Calculated properties

Task: estimate the DFT (PBEsol) result for NiAl2O4 (Fd-3m) (+1.5% uniaxial strain along [110], other dimensions held) (remark: doubtful).
Answer: D(E) averaged from about 0.4 eV below to about 0.4 eV above EF 0.417 states/eV per atom and DOS spin polarization near EF -99.88 %

Task: estimate the DFT (r2SCAN) result for Ta3Nb3C2N4 (Cm) (at 7.5 GPa).
Answer: D(E) averaged from about 0.4 eV below to about 0.4 eV above EF 0.320 states/eV per atom

Task: estimate the DFT (PBEsol) result for ordered Zr₀.₂₅Hf₀.₇₅Si (No. 7).
Answer: D(E) averaged from about 0.4 eV below to about 0.4 eV above EF 0.276 states/eV per atom and energy relative to the Cmc21 ordering with 40% unlike pairs -0.022 meV/atom

Q: What does DFT (PBEsol) give for one-dimensional long-period superstructure Cu₃Pd (No. 123) (at a pressure of 3 GPa)?
A: The D(E) averaged from about 0.4 eV below to about 0.4 eV above EF is 0.297 states/eV per atom.

Task: estimate the DFT (PBE) result for MoNbZrN₃ (No. 11) (uniaxial strain ε = +2% along [001]).
Answer: D(E) averaged from about 0.4 eV below to about 0.4 eV above EF 0.224 states/eV per atom

Task: estimate the DFT (PBE) result for Ni2Ge (Pnma) (+0.75% biaxial strain in the (010) plane).
Answer: D(E) averaged from about 0.4 eV below to about 0.4 eV above EF 0.490 states/eV per atom, energy relative to the unstrained structure 0.727 meV/atom and direction-averaged in-plane stress σip (positive for tension) 1.417 GPa

Task: estimate the WC result for Ti (No. 225).
Answer: D(E) averaged from about 0.4 eV below to about 0.4 eV above EF 1.625 states/eV per atom

Task: estimate the DFT (PBEsol) result for H2MnFeO4 (Pmc21).
Answer: D(E) averaged from about 0.4 eV below to about 0.4 eV above EF 0.400 states/eV per atom, DOS spin polarization near EF -51.31 % and largest local magnetic moment (spin contribution) 3.480 Bohr magnetons

Task: estimate the DFT (PBEsol) result for AlMo₄C₃ (No. 194).
Answer: D(E) averaged from about 0.4 eV below to about 0.4 eV above EF 0.666 states/eV per atom

Q: What does rev-vdW-DF2 give for Co₇Sc₄Ge₆ (No. 229)?
A: The D(E) averaged from about 0.4 eV below to about 0.4 eV above EF is 0.577 states/eV per atom.

Q: What does DFT (PBEsol) give for Magnéli phase V5O9 (P-1) (+0.8% biaxial strain in the (001) plane)?
A: The D(E) averaged from about 0.4 eV below to about 0.4 eV above EF is 0.559 states/eV per atom, the DOS spin polarization near EF is 80.04 %, the largest local magnetic moment (spin contribution) is 1.193 Bohr magnetons, the energy relative to the unstrained structure is 1.338 meV/atom and the direction-averaged in-plane stress σip (positive for tension) is 2.850 GPa.

Q: What does DFT (PBEsol) give for Ni₂Co₃Si₁₀ (No. 71) (+1.5% (001) biaxial strain)?
A: The D(E) averaged from about 0.4 eV below to about 0.4 eV above EF is 0.219 states/eV per atom, the energy relative to the unstrained structure is 5.897 meV/atom and the direction-averaged in-plane stress σip (positive for tension) is 4.750 GPa.

Task: estimate the DFT (r2SCAN) result for Bi₃Eu (No. 123).
Answer: D(E) averaged from about 0.4 eV below to about 0.4 eV above EF 0.864 states/eV per atom and largest local magnetic moment (spin contribution) 6.889 Bohr magnetons

Task: estimate the DFT (PBEsol) result for MoTa₂C₃ (No. 12) (uniaxial strain ε = -0.75% along [001]).
Answer: D(E) averaged from about 0.4 eV below to about 0.4 eV above EF 0.394 states/eV per atom, energy relative to the unstrained structure 0.910 meV/atom and uniaxial stress σ (positive in tension) -3.625 GPa

Task: estimate the DFT-LDA result for FeCuSeTe (No. 25) (-1.6% (001) biaxial strain) (remark: doubtful).
Answer: D(E) averaged from about 0.4 eV below to about 0.4 eV above EF 0.426 states/eV per atom

Q: What does PBE+SOC give for ordered W₀.₇₅Mo₀.₂₅Te₂ (No. 6)?
A: The D(E) averaged from about 0.4 eV below to about 0.4 eV above EF is 0.318 states/eV per atom.